Relaxed structures from a DFT study of Si on Ga's site at the P core of the 90° Shockley partial in GaP (F-43m)

They can include metastable forms and reference structures, such as a clean host or a free molecule. Learned potentials proposed many of the starting structures, and made any amorphous part.

The defect in the dipole's cell (Ga287P288Si, charge -1), relaxed in r2SCAN:
576
Lattice="18.8726 -18.9398 0.0166 21.1277 18.9398 -0.0294 0 0 15.4207" pbc="T T T"
Ga 21.841 -15.378 0.011
P 21.746 -13.013 0.009
Ga 17.3 -12.222 0.009
Ga 23.941 -12.188 0.006
P 10.552 -9.871 0.015
P 17.276 -9.856 0.008
P 23.918 -9.837 0.009
Ga 19.506 -9.069 0.009
Ga 26.13 -9.068 0.006
P 19.551 -6.707 0.008
P 26.156 -6.717 0.019
Ga 8.264 -5.879 0.013
Ga 15.097 -5.902 0.003
Ga 21.78 -5.909 0.007
Ga 28.353 -5.929 0.028
P 21.883 -3.552 0.016
P 28.433 -3.59 0.04
P 8.175 -3.517 0.012
P 15.222 -3.541 0.002
Ga 3.657 -2.755 0.009
Ga 17.492 -2.757 0.009
Ga 24.105 -2.742 0.012
P 17.823 -0.408 0.01
P 24.408 -0.399 0.009
Ga 1.059 0.399 0.011
Ga 7.591 0.392 0.049
Ga 20.054 0.403 -0.001
P 27.059 2.699 0
P 34.076 2.712 -0.003
P 20.331 2.758 0.007
P 13.809 2.89 -0.002
Ga 16.003 3.605 0.007
Ga 22.576 3.556 0.007
P 29.419 5.831 0.019
P 16.073 5.947 0.009
P 22.681 5.92 0.004
Ga 18.279 6.721 0.002
Ga 24.924 6.701 0.007
Ga 31.661 6.668 -0.012
P 18.295 9.074 0
P 24.954 9.069 -0.001
Ga 13.877 9.818 0.019
Ga 20.506 9.868 -0.007
Ga 27.192 9.859 0.003
P 13.832 12.16 0.043
P 20.463 12.227 -0.016
P 27.164 12.231 -0.011
Ga 16.038 12.953 -0.021
Ga 22.678 13.02 -0.017
Ga 18.129 16.151 -0.025
P 3.305 -0.399 0.066
Ga 29.375 3.42 0.055
Ga 30.652 -2.888 0.191
Ga 13.383 0.59 0.239
P 31.222 -0.602 0.676
Ga 11.159 0.586 1.298
P 33.296 -0.596 1.609
P 11.769 -3.429 1.791
P 10.549 2.834 1.829
P 16.324 -16.17 1.926
Ga 18.538 -15.37 1.935
P 18.426 -13.01 1.935
P 25.037 -12.981 1.918
Ga 13.904 -12.259 1.934
Ga 20.642 -12.223 1.936
P 13.906 -9.87 1.931
P 20.611 -9.862 1.935
P 27.215 -9.859 1.923
Ga 16.15 -9.071 1.938
Ga 22.823 -9.065 1.939
Ga 29.434 -9.133 1.933
Ga 9.437 -9.034 1.946
P 29.429 -6.803 1.927
P 16.195 -6.698 1.943
P 22.856 -6.709 1.938
P 9.449 -6.634 1.936
Ga 18.443 -5.915 1.939
Ga 25.068 -5.922 1.944
Ga 11.709 -5.817 1.874
P 25.159 -3.568 1.936
P 4.825 -3.529 1.944
Ga 33.746 -2.908 1.909
Ga 14.12 -2.697 1.91
Ga 20.806 -2.749 1.943
P 21.088 -0.394 1.948
P 27.631 -0.444 1.883
Ga 23.332 0.412 1.92
Ga 37.788 0.413 1.894
P 4.068 2.764 1.921
P 17.038 2.756 1.935
P 23.676 2.762 1.938
Ga 32.822 3.424 1.914
Ga 25.965 3.521 1.931
Ga 6.237 3.61 1.891
Ga 19.253 3.554 1.938
Ga 12.71 3.679 1.901
P 32.784 5.833 1.911
P 19.358 5.916 1.932
P 26.045 5.898 1.934
P 12.756 6.01 1.923
Ga 8.363 6.741 1.879
Ga 14.977 6.716 1.933
Ga 21.58 6.714 1.931
Ga 28.307 6.66 1.949
P 14.981 9.058 1.942
P 21.612 9.079 1.924
P 28.333 9.058 1.93
Ga 17.186 9.845 1.927
Ga 23.839 9.872 1.924
P 17.141 12.196 1.916
P 23.809 12.239 1.916
Ga 19.342 13.001 1.911
Ga 26.04 13.044 1.919
P 19.242 15.358 1.898
Ga 21.433 16.167 1.899
P 21.132 18.529 1.907
Ga 31.627 -6.049 2.023
P 18.561 -3.551 1.95
Ga 27.373 -2.799 1.954
Ga 7.058 -2.684 1.978
P 14.629 -0.381 1.985
Ga 4.45 0.406 1.979
Ga 16.827 0.393 1.963
P 30.472 2.636 2.037
P 31.587 -3.72 2.137
P 6.736 -0.327 2.1
Ga 29.813 0.341 2.308
P 11.312 -0.348 3.525
P 36.611 -0.413 3.741
Ga 34.308 0.382 3.661
P 12.814 -6.634 3.835
P 34.843 -3.619 3.849
Ga 10.754 -2.643 3.771
Ga 1.083 0.404 3.843
Ga 26.592 0.376 3.788
P 34.048 2.733 3.815
P 13.735 2.774 3.82
P 7.278 2.889 3.84
Ga 36.294 3.548 3.814
Ga 9.474 3.658 3.773
P 9.463 5.998 3.8
Ga 31.672 6.672 3.847
P 20.451 12.214 3.841
P 27.218 12.289 3.841
Ga 22.667 13.009 3.84
P 22.557 15.369 3.829
Ga 18.127 16.172 3.81
P 19.648 -16.175 3.862
Ga 21.851 -15.378 3.868
P 15.064 -13.025 3.857
P 21.742 -13.02 3.864
Ga 17.297 -12.23 3.86
Ga 23.944 -12.229 3.859
P 10.556 -9.868 3.869
P 17.276 -9.865 3.862
P 23.905 -9.876 3.862
Ga 19.505 -9.075 3.863
Ga 26.11 -9.109 3.854
Ga 12.79 -9.029 3.853
P 26.116 -6.771 3.864
P 19.547 -6.713 3.865
Ga 28.333 -6.079 3.866
Ga 15.082 -5.874 3.87
Ga 21.769 -5.912 3.864
Ga 8.337 -5.774 3.87
P 28.322 -3.766 3.859
P 21.887 -3.554 3.866
P 15.174 -3.504 3.882
P 8.357 -3.359 3.874
Ga 3.637 -2.766 3.863
Ga 24.112 -2.758 3.861
Ga 17.465 -2.741 3.878
P 3.308 -0.406 3.865
P 17.802 -0.392 3.935
P 24.373 -0.403 3.857
Ga 13.521 0.391 3.894
Ga 20.048 0.405 3.899
P 27.063 2.713 3.885
P 20.337 2.761 3.868
Ga 15.948 3.541 3.855
Ga 22.58 3.562 3.863
P 16.042 5.901 3.858
P 22.69 5.928 3.859
P 29.421 5.851 3.904
Ga 11.667 6.75 3.854
Ga 18.255 6.693 3.858
Ga 24.934 6.714 3.857
P 11.661 9.085 3.861
P 18.281 9.051 3.853
P 24.974 9.09 3.85
Ga 13.885 9.801 3.878
Ga 20.493 9.853 3.851
Ga 27.217 9.899 3.85
P 13.867 12.133 3.905
Ga 16.046 12.966 3.85
Ga 29.396 3.456 3.961
Ga 30.444 -2.921 4.062
Ga 7.727 0.582 4.101
P 29.867 -0.619 4.592
Ga 9.945 0.578 5.168
P 27.82 -0.598 5.55
P 33.454 -0.463 5.628
Ga 37.726 0.398 5.692
P 10.517 2.826 5.685
Ga 8.367 6.734 5.742
P 19.236 15.37 5.744
P 21.12 18.541 5.729
P 16.297 -16.179 5.776
Ga 18.521 -15.383 5.787
P 18.416 -13.019 5.791
P 25.036 -12.98 5.8
Ga 13.943 -12.218 5.786
Ga 20.635 -12.231 5.792
P 20.604 -9.869 5.793
P 27.217 -9.86 5.781
P 13.925 -9.842 5.778
Ga 16.167 -9.06 5.789
Ga 22.816 -9.074 5.787
Ga 29.43 -9.113 5.807
Ga 9.438 -9.033 5.796
P 29.428 -6.778 5.827
P 16.211 -6.694 5.787
P 22.847 -6.718 5.794
P 9.449 -6.636 5.796
Ga 31.638 -6.047 5.841
Ga 18.457 -5.912 5.795
Ga 25.059 -5.949 5.786
Ga 11.706 -5.819 5.781
P 4.802 -3.556 5.783
P 18.581 -3.553 5.794
P 25.134 -3.599 5.797
P 11.757 -3.427 5.781
Ga 27.346 -2.9 5.768
Ga 20.827 -2.75 5.798
Ga 33.737 -2.825 5.758
Ga 7.02 -2.699 5.784
Ga 14.078 -2.676 5.831
P 21.143 -0.399 5.808
Ga 4.296 0.398 5.822
Ga 23.375 0.417 5.8
P 4.062 2.767 5.784
P 17.016 2.756 5.793
P 23.675 2.769 5.796
Ga 19.244 3.546 5.791
Ga 25.946 3.541 5.791
Ga 32.917 3.533 5.786
Ga 6.24 3.611 5.79
Ga 12.717 3.585 5.757
P 12.743 5.945 5.774
P 19.352 5.912 5.787
P 26.041 5.912 5.791
P 32.84 5.906 5.771
Ga 14.962 6.685 5.788
Ga 21.577 6.707 5.785
Ga 28.294 6.698 5.806
P 14.98 9.029 5.797
P 21.608 9.071 5.779
P 28.327 9.082 5.785
Ga 17.184 9.831 5.78
Ga 23.837 9.86 5.777
P 17.146 12.182 5.773
P 23.801 12.225 5.767
Ga 19.34 13.008 5.766
Ga 26.029 13.024 5.765
Ga 21.43 16.177 5.752
P 31.613 -3.714 5.897
P 6.483 -0.383 5.859
Ga 16.669 0.404 5.854
P 30.684 2.695 5.889
P 14.374 -0.322 5.953
Ga 31.309 0.392 6.129
P 9.793 -0.372 7.375
Ga 10.4 -2.667 7.619
P 36.742 -0.422 7.65
Ga 34.523 0.348 7.552
Ga 9.49 3.628 7.628
P 19.636 -16.176 7.718
Ga 21.84 -15.378 7.722
P 15.069 -13.017 7.717
P 21.745 -13.013 7.721
Ga 17.3 -12.223 7.722
Ga 23.94 -12.189 7.714
P 10.558 -9.86 7.726
P 17.278 -9.855 7.721
P 23.918 -9.837 7.716
Ga 12.8 -9.052 7.71
Ga 19.509 -9.067 7.723
Ga 26.131 -9.069 7.703
P 12.842 -6.672 7.69
P 19.558 -6.703 7.729
P 26.157 -6.715 7.717
Ga 8.264 -5.878 7.725
Ga 15.102 -5.898 7.716
Ga 21.789 -5.906 7.73
Ga 28.358 -5.934 7.739
P 28.444 -3.586 7.73
P 34.838 -3.642 7.676
P 8.174 -3.516 7.724
P 15.227 -3.538 7.714
P 21.904 -3.544 7.73
Ga 3.655 -2.755 7.721
Ga 17.498 -2.753 7.724
Ga 24.135 -2.744 7.724
P 17.834 -0.405 7.727
P 24.539 -0.402 7.664
Ga 1.051 0.398 7.721
Ga 20.07 0.403 7.724
Ga 26.851 0.372 7.663
P 27.11 2.726 7.692
P 34.074 2.702 7.694
P 7.33 2.778 7.697
P 20.334 2.76 7.721
P 13.807 2.891 7.709
Ga 16.001 3.607 7.719
Ga 22.578 3.558 7.724
Ga 36.294 3.555 7.69
P 16.071 5.949 7.72
P 22.682 5.92 7.717
P 29.427 5.868 7.723
P 9.458 5.972 7.665
Ga 11.663 6.728 7.702
Ga 18.277 6.723 7.714
Ga 24.926 6.698 7.721
Ga 31.675 6.683 7.703
P 11.655 9.077 7.72
P 18.294 9.076 7.711
P 24.955 9.067 7.71
Ga 13.883 9.791 7.724
Ga 20.504 9.87 7.705
Ga 27.192 9.862 7.716
P 13.846 12.124 7.748
P 20.461 12.23 7.695
P 27.164 12.233 7.701
Ga 16.039 12.952 7.696
Ga 22.677 13.021 7.694
P 22.567 15.382 7.684
Ga 18.128 16.152 7.674
P 3.299 -0.399 7.776
Ga 7.591 0.391 7.761
Ga 29.417 3.478 7.768
Ga 30.677 -2.898 7.874
Ga 13.38 0.591 7.951
P 31.267 -0.606 8.295
Ga 11.158 0.585 9.01
P 33.308 -0.598 9.322
P 11.77 -3.428 9.502
P 10.548 2.833 9.54
P 16.315 -16.173 9.639
Ga 18.531 -15.371 9.647
P 18.427 -13.01 9.647
P 25.037 -12.977 9.628
Ga 13.906 -12.259 9.646
Ga 20.644 -12.22 9.648
P 13.909 -9.868 9.643
P 20.62 -9.857 9.648
P 27.21 -9.859 9.628
Ga 22.833 -9.058 9.648
P 9.45 -6.634 9.648
Ga 25.099 -5.895 9.636
Ga 11.709 -5.816 9.585
Ga 33.751 -2.91 9.612
Ga 14.12 -2.696 9.62
P 21.16 -0.391 9.645
Ga 23.444 0.4 9.628
Ga 37.753 0.405 9.6
P 4.068 2.766 9.632
P 17.039 2.76 9.645
P 23.701 2.757 9.64
Ga 32.819 3.418 9.622
Ga 6.237 3.612 9.603
Ga 19.254 3.557 9.649
Ga 12.711 3.672 9.614
P 32.79 5.83 9.62
P 19.359 5.918 9.642
P 26.056 5.887 9.64
P 12.761 6.001 9.639
Ga 8.363 6.737 9.589
Ga 14.98 6.714 9.648
Ga 21.581 6.715 9.643
P 21.612 9.08 9.635
P 28.334 9.061 9.642
Ga 17.188 9.849 9.639
Ga 23.84 9.872 9.635
P 17.144 12.201 9.631
P 23.809 12.239 9.626
Ga 19.343 13.007 9.622
Ga 26.039 13.044 9.631
P 19.232 15.363 9.607
Ga 21.424 16.171 9.609
P 21.109 18.532 9.61
Ga 16.153 -9.069 9.65
Ga 29.419 -9.132 9.672
Ga 9.439 -9.033 9.659
P 29.388 -6.763 9.724
P 16.2 -6.694 9.656
P 22.887 -6.7 9.662
Ga 31.649 -6.091 9.718
Ga 18.448 -5.91 9.654
P 4.824 -3.529 9.656
P 18.577 -3.545 9.661
P 25.187 -3.548 9.658
Ga 27.413 -2.805 9.664
Ga 7.056 -2.684 9.69
Ga 20.827 -2.741 9.657
P 27.72 -0.453 9.662
P 14.63 -0.38 9.693
Ga 4.446 0.407 9.689
Ga 16.827 0.396 9.672
P 30.477 2.661 9.721
Ga 25.988 3.505 9.657
Ga 28.312 6.665 9.667
P 14.986 9.055 9.657
P 31.622 -3.798 9.777
P 6.733 -0.327 9.811
Ga 29.913 0.347 9.94
P 11.311 -0.349 11.236
Ga 34.267 0.348 11.414
P 12.813 -6.635 11.545
Ga 10.752 -2.644 11.481
P 36.606 -0.41 11.468
Ga 1.071 0.406 11.548
P 34.027 2.712 11.532
P 13.739 2.767 11.53
Ga 36.272 3.533 11.529
Ga 9.475 3.657 11.484
P 9.464 5.998 11.511
Ga 22.667 13.011 11.55
P 22.551 15.371 11.538
Ga 18.12 16.181 11.525
P 19.649 -16.169 11.572
Ga 21.854 -15.369 11.578
P 15.06 -13.035 11.569
P 21.753 -13.006 11.574
Ga 17.293 -12.234 11.572
Ga 23.958 -12.208 11.57
P 10.558 -9.874 11.58
P 17.278 -9.866 11.573
P 23.93 -9.843 11.574
Ga 19.508 -9.073 11.574
Ga 26.149 -9.093 11.568
Ga 12.789 -9.031 11.563
P 19.558 -6.709 11.576
P 26.208 -6.712 11.581
Si 28.349 -5.977 11.59
Ga 15.079 -5.874 11.58
Ga 21.782 -5.901 11.578
Ga 8.336 -5.774 11.581
P 28.381 -3.722 11.617
P 34.833 -3.608 11.569
P 15.176 -3.503 11.59
P 21.909 -3.545 11.579
P 8.356 -3.359 11.584
Ga 3.632 -2.764 11.572
Ga 17.468 -2.739 11.583
Ga 24.138 -2.738 11.594
P 3.299 -0.404 11.572
P 17.818 -0.391 11.632
P 24.463 -0.397 11.582
Ga 13.521 0.387 11.603
Ga 20.073 0.403 11.588
P 27.079 2.705 11.605
P 20.345 2.76 11.571
P 7.278 2.891 11.551
Ga 15.949 3.542 11.567
Ga 22.592 3.553 11.57
P 29.426 5.843 11.614
P 16.045 5.903 11.573
P 22.695 5.922 11.564
Ga 11.67 6.741 11.565
Ga 18.257 6.694 11.568
Ga 24.939 6.708 11.564
Ga 31.673 6.662 11.559
P 11.671 9.08 11.572
P 18.283 9.053 11.563
P 24.975 9.086 11.558
Ga 13.896 9.802 11.595
Ga 20.495 9.856 11.562
Ga 27.218 9.896 11.564
P 13.873 12.133 11.621
P 20.453 12.217 11.551
P 27.218 12.287 11.553
Ga 16.051 12.981 11.562
Ga 30.582 -2.906 11.687
P 30.955 -0.663 11.688
Ga 26.745 0.335 11.681
Ga 29.394 3.441 11.669
Ga 7.727 0.582 11.81
Ga 9.945 0.578 12.877
Ga 37.729 0.394 13.408
P 10.518 2.826 13.395
P 21.125 18.542 13.444
P 16.294 -16.181 13.489
Ga 18.518 -15.382 13.497
P 18.419 -13.017 13.501
P 25.038 -12.975 13.51
Ga 13.929 -12.233 13.495
Ga 20.639 -12.226 13.502
P 13.919 -9.853 13.487
P 20.613 -9.862 13.502
P 27.218 -9.857 13.499
Ga 16.161 -9.066 13.497
Ga 22.827 -9.062 13.501
Ga 29.422 -9.106 13.492
Ga 9.437 -9.038 13.506
P 16.206 -6.699 13.494
P 22.879 -6.705 13.496
P 29.397 -6.735 13.462
P 9.448 -6.639 13.506
Ga 31.646 -6.003 13.543
Ga 18.451 -5.914 13.5
Ga 25.091 -5.9 13.526
Ga 11.704 -5.821 13.491
P 4.801 -3.556 13.491
P 18.577 -3.555 13.498
P 25.178 -3.563 13.522
P 11.757 -3.429 13.49
Ga 33.747 -2.795 13.493
Ga 7.019 -2.699 13.493
Ga 14.078 -2.677 13.538
Ga 20.822 -2.75 13.502
Ga 27.375 -2.728 13.546
P 27.924 -0.477 13.522
P 21.137 -0.4 13.506
P 33.495 -0.444 13.454
Ga 4.293 0.399 13.528
Ga 23.372 0.407 13.495
P 4.063 2.77 13.493
P 17.019 2.755 13.5
P 23.678 2.763 13.503
Ga 19.248 3.543 13.495
Ga 25.953 3.542 13.507
Ga 32.881 3.49 13.5
Ga 6.24 3.614 13.499
Ga 12.72 3.578 13.465
P 12.75 5.936 13.479
P 19.355 5.909 13.495
P 26.04 5.913 13.5
P 32.827 5.876 13.485
Ga 8.37 6.732 13.454
Ga 14.964 6.691 13.502
Ga 21.58 6.704 13.491
Ga 28.297 6.683 13.519
P 14.982 9.038 13.518
P 21.61 9.069 13.487
P 28.328 9.072 13.497
Ga 17.187 9.834 13.49
Ga 23.838 9.858 13.485
P 17.149 12.185 13.481
P 23.801 12.224 13.476
Ga 19.343 13.012 13.477
Ga 26.029 13.024 13.475
P 19.231 15.372 13.458
Ga 21.426 16.178 13.464
P 31.614 -3.685 13.623
P 6.481 -0.383 13.566
Ga 16.674 0.402 13.553
P 30.642 2.64 13.597
P 14.378 -0.324 13.659
Ga 31.189 0.304 13.768
P 9.793 -0.372 15.084
Ga 10.4 -2.667 15.328
Ga 26.683 0.331 15.296
Ga 34.577 0.378 15.305
Ga 9.491 3.629 15.338
P 19.638 -16.176 15.427
P 15.069 -13.013 15.427
Ga 12.794 -9.059 15.417
P 12.838 -6.678 15.399
P 34.839 -3.645 15.4
P 36.775 -0.421 15.388
P 7.331 2.779 15.405
Ga 36.295 3.562 15.401
P 9.46 5.973 15.375
Ga 11.665 6.729 15.394
P 11.658 9.078 15.4
P 22.569 15.38 15.392
